Calculated properties

formula; symmetry; case; theory; remark; result; measured
NaNbSSe; P-6m2, hexagonal; -2.25% uniaxial strain along [0001], other dimensions held; DFT-HSE06; doubtful: the step to a band edge, which was taken from another method's bands, may not hold here; computed VBM–CBM gap 1.1 eV; -
Cd5MgS3Te3; Pm, monoclinic; -; mBJ; -; computed VBM–CBM gap 1.8 eV; -
Bi4OSe4Te; Cm; -; DFT-HSE06; -; computed VBM–CBM gap 0.6 eV; -
ordered Sn0.25Ge0.375Si0.375; Pm, monoclinic; -1.2% biaxial strain in the (001) plane; PET-OMAD-S (machine-learned potential); -; volume 24 Å³/atom; -
In2Ga3N5; R3m; -3.6% biaxial strain in the (0001) plane; DFT-PBEsol; -; εzz (z normal to the (0001) plane) 1.923 %; -
Ir3Ti2V; P3m1, trigonal; at 6 GPa; DFT-PBE; -; electronic density of states near the Fermi level (within about 0.2 eV) 0.844 states/eV per atom; -
PtCuSn2; P-3m1; -0.8% biaxial strain in the (0001) plane; DFT-PBE; -; "electronic density of states near the Fermi level (within about 0.2 eV) 0.347 states/eV per atom; mean Fermi velocity ⟨vF⟩ 9.417 10⁵ m/s"; -
AlInO3; R3, rhombohedral; -; HSE06@PBE; -; computed minimum direct band gap 4.370 eV; -
Ir2MgMn5; Amm2, orthorhombic; -; DFT-PBE; doubtful; volume 13 Å³/atom; -
C5HfNb4; R-3m, rhombohedral; +2.4% biaxial strain in the (0001) plane; DFT-PBE; -; "lattice parameter a 3.270 Å; cell parameter along the c axis 38.47 Å; density 8.533 g/cc; ⟨dNN⟩ 2.273 Å; shortest Nb nearest-neighbour distance 2.254 Å; d_max from Nb to its first coordination shell 2.293 Å"; -
K2NbO6Ta; P4/mmm, tetragonal; -; DFT-r2SCAN; -; computed minimum direct band gap 2.401 eV; -
A15 trimolybdenum silicide; -; -; SCAN; -; computed VBM–CBM gap 0.0 eV; band gap 0 eV (a metal, no gap)
Mg6S4SeTe; P3m1; -; DFT-PBE; -; reciprocal of the direction-averaged inverse hole effective mass 0.476 mₑ; -
CdGaLa2; Amm2, orthorhombic; -; DFT-r2SCAN; doubtful: it includes the strain energy of another functional's geometry; formation energy -0.5 eV per atom; -
ordered GeSe0.5Te0.5; P21/m, monoclinic; -; r2SCAN+rVV10; -; "lattice parameter a 9.166 Å; unit cell dimension b 3.982 Å; cell parameter along the c axis 12.30 Å; density 5.606 g/cc; ⟨dNN⟩ 2.629 Å; lattice parameter β (conventional cell) 111.7 degrees"; -
hcp Sn; P63/mmc; -; SevenNet-0 (machine-learned potential); without LO-TO splitting; maximum zone-center phonon frequency (no LO-TO splitting) 49 1/cm; Sn (β-Sn, I41/amd): highest zone-centre phonon 132.5 cm⁻¹ (Γ5 mode, neutron scattering)